Computed values

Task: estimate the r2SCAN result for the (010) facet of Li$_{2}$Rb$_{2}$GeO$_{4}$ [P-1] (outermost layer Li, subsurface Rb, O and O).
Answer: Li surface-atom displacement along the outward normal, referenced to the slab center -2.34 Å

Q: What does r2SCAN give for the (110) facet of N$_{3}$H$_{12}$Ga$_{2}$P$_{3}$O$_{12}$ [C2/c] (outermost layer HO, subsurface HO and N$_{2}$H$_{2}$P)?
A: The O surface-atom displacement along the outward normal, referenced to the slab center is -0.23 Å and the H surface-atom displacement along the outward normal, referenced to the slab center is -0.77 Å.

Q: What does r2SCAN give for the (101) surface of SmRu2Ge2 [I4/mmm] (ending in half a plane of Sm over Ru)?
A: The Sm surface-atom displacement along the outward normal, referenced to the slab center is -0.40 Å.

Q: What does r2SCAN give for the (110) facet of Heusler SnCuNi$_{2}$ (outermost layer SnCuNi2, subsurface SnCuNi2)?
A: The Ni surface-atom displacement along the outward normal, referenced to the slab center is -0.17 Å, the Cu surface-atom displacement along the outward normal, referenced to the slab center is -0.07 Å and the Sn surface-atom displacement along the outward normal, referenced to the slab center is 0.28 Å.

Task: estimate the r2SCAN result for the (01-12) facet of Pd$_{3}$Se$_{2}$ [R32] (outermost layer half a plane of Se, subsurface Pd).
Answer: Se surface-atom displacement along the outward normal, referenced to the slab center -0.07 Å

Task: estimate the r2SCAN result for the (110) facet of RhPd$_{2}$Te$_{4}$ [C2/m] (outermost layer Te, subsurface Pd).
Answer: Te surface-atom displacement along the outward normal, referenced to the slab center -0.17 Å

Task: estimate the r²SCAN+U result for the (111) facet of CrCaBaF$_{7}$ [P2/c] (outermost layer 4 F, subsurface 3 F).
Answer: F surface-atom displacement along the outward normal, referenced to the slab center -0.08 Å

Q: What does r²SCAN+rVV10 give for the (010) facet of C$_{12}$H$_{8}$N$_{2}$O$_{6}$U [Cc] (outermost layer half a plane of O, subsurface H (out of C$_{2}$OH), half a plane of C, H, C$_{2}$O (out of C$_{2}$OH), half a plane of O and C)?
A: The O surface-atom displacement along the outward normal, referenced to the slab center is -0.03 Å.

Q: What does r2SCAN give for the (001) facet of SnRuSc [I4/mmm] (outermost layer ScSn, subsurface 2 Ru)?
A: The Sc surface-atom displacement along the outward normal, referenced to the slab center is -0.07 Å and the Sn surface-atom displacement along the outward normal, referenced to the slab center is 0.05 Å.

Q: What does r2SCAN give for the (110) surface of TiPd2 [I4/mmm] (ending in TiPd2 over TiPd2)?
A: The Ti surface-atom displacement along the outward normal, referenced to the slab center is -0.08 Å and the Pd surface-atom displacement along the outward normal, referenced to the slab center is -0.07 Å.

Q: What does r2SCAN give for the (110) surface of BaPtP [P213] (ending in Ba over BaPtP)?
A: The Ba surface-atom displacement along the outward normal, referenced to the slab center is -0.14 Å.

Q: What does r²SCAN+U give for the (110) facet of UCoBa$_{2}$O$_{6}$ [Fm-3m] (outermost layer half a plane of O, subsurface Ba$_{2}$CoUO$_{2}$)?
A: The O surface-atom displacement along the outward normal, referenced to the slab center is -0.21 Å.

Task: estimate the r2SCAN result for the (10-1) facet of Magnéli phase V$_{5}$O$_{9}$ (outermost layer O, subsurface O, O and 2 V).
Answer: O surface-atom displacement along the outward normal, referenced to the slab center 0.02 Å

Task: estimate the r²SCAN+U result for the (100) facet of FeMgF$_{4}$ [Cmmm] (outermost layer F, subsurface MgFeF$_{2}$).
Answer: F surface-atom displacement along the outward normal, referenced to the slab center -0.02 Å

Task: estimate the r2SCAN result for the (101) facet of Ta$_{2}$Si [I4/mcm] (outermost layer Ta, subsurface Si).
Answer: Ta surface-atom displacement along the outward normal, referenced to the slab center -0.22 Å

Task: estimate the r2SCAN result for the (100) facet of AlNaGe [P4/nmm] (outermost layer AlNaGe, subsurface AlNaGe).
Answer: Na surface-atom displacement along the outward normal, referenced to the slab center 0.04 Å, Al surface-atom displacement along the outward normal, referenced to the slab center -0.16 Å and Ge surface-atom displacement along the outward normal, referenced to the slab center 0.00 Å

Task: estimate the r2SCAN result for the (100) facet of CaBa$_{3}$Sb$_{2}$O$_{9}$ [C2/c] (outermost layer half a plane of O, subsurface half a plane of O and O).
Answer: O surface-atom displacement along the outward normal, referenced to the slab center -0.37 Å

Task: estimate the r2SCAN result for the (001) facet of Cu$_{4}$KS$_{3}$ [P4/mmm] (outermost layer half a plane of K, subsurface S).
Answer: K surface-atom displacement along the outward normal, referenced to the slab center -0.43 Å

Q: What does r²SCAN+U give for the (010) facet of MnFeO$_{4}$B [Pnma] (outermost layer MnFeO$_{4}$B, subsurface MnFeO$_{4}$B)?
A: The Mn surface-atom displacement along the outward normal, referenced to the slab center is -0.14 Å, the Fe surface-atom displacement along the outward normal, referenced to the slab center is -0.20 Å and the B surface-atom displacement along the outward normal, referenced to the slab center is -0.15 Å.

Task: estimate the r2SCAN result for the (010) facet of Zn$_{3}$TeS$_{2}$ [Cc] (outermost layer ZnTeS, subsurface Zn).
Answer: Te surface-atom displacement along the outward normal, referenced to the slab center 0.28 Å, S surface-atom displacement along the outward normal, referenced to the slab center 0.03 Å and Zn surface-atom displacement along the outward normal, referenced to the slab center -0.55 Å

Task: estimate the r2SCAN result for the (100) facet of Sc$_{4}$GeTe$_{3}$ [I4/mmm] (outermost layer Sc$_{4}$GeTe$_{3}$, subsurface Sc$_{4}$GeTe$_{3}$).
Answer: Ge surface-atom displacement along the outward normal, referenced to the slab center -0.07 Å and Te surface-atom displacement along the outward normal, referenced to the slab center 0.27 Å

Q: What does r2SCAN give for the (111) facet of Mg$_{3}$Gd [Fm-3m] (outermost layer half a plane of Mg, subsurface Mg and Gd)?
A: The Mg surface-atom displacement along the outward normal, referenced to the slab center is -0.29 Å.

Task: estimate the r2SCAN result for the (001) facet of LaSi$_{3}$N$_{5}$ [P2$_{1}$2$_{1}$2$_{1}$] (outermost layer N, subsurface LaSiN).
Answer: N surface-atom displacement along the outward normal, referenced to the slab center -0.03 Å

Q: What does r2SCAN give for the (101) facet of Ru$_{2}$NbY$_{2}$ [Immm] (outermost layer half a plane of Nb, subsurface Y)?
A: The Nb surface-atom displacement along the outward normal, referenced to the slab center is -0.19 Å.